DFT results

[vdW-DF-C09] tetragonal Ca5AuZn4 (space group P4/mmm), strontium dopant on a calcium site (site 2 of 3), 20% Sr: density of states within about 0.4 eV of the Fermi energy = 0.666 states/eV per atom
[BEEF-vdW] orthorhombic BaCa2Ti3F18 (space group Immm) (remark: doubtful: it includes the strain energy of another functional's geometry): formation energy per atom = -3.74 eV per atom
[DFT (LDA)] monoclinic HfMoSb4 (space group Cm), (010) surface plane, 7.2 Å film: workfunction = 4.60 eV
[DFT-PBEsol] Cd4ZnSe5 (space group R3m): calculated energy band gap = 0.51 eV
[DFT-HSE06] monoclinic MgZnS2 (space group Cm): formation energy per atom = -1.24 eV per atom
[BLYP] hexagonal In (space group P63/m), (10-11) surface plane, 8.2 Å film: workfunction = 3.41 eV; vs experiment: In (tetragonal, I4/mmm): work function = 4.12 eV
[DFT-r2SCAN] orthorhombic TiNbWRu (space group Pmmm), neutral tungsten vacancy, 32-atom cell, from the pure elements: formation enthalpy = 1.86 eV
[PBE0] thortveitite-type In2Ge2O7, rhenium dopant on an indium site, 1 in 6 (remark: doubtful: the moment doesn't fit the electron count, so bands are partly filled on this k-mesh): calculated largest spacing between adjacent energy levels near the Fermi level = 2.057 eV, calculated HOMO-LUMO energy gap ΔEHL = 0.000 eV, net spin magnetisation per cell = 2.5 μB, maximum local spin moment = 2.500 μB; vs experiment: undoped In2Ge2O7 (C2/m): band gap = 4.43 eV